compound; symmetry; case; theory; calculated min. direct gap [eV]
Al6P3AsSb2; P3m1, no. 156; uniaxially strained by +0.5% along [0001]; HSE06; 0.810
ZrS2; R-3m, no. 166; +1% (0001) biaxial strain; evGW@r2SCAN; 2.748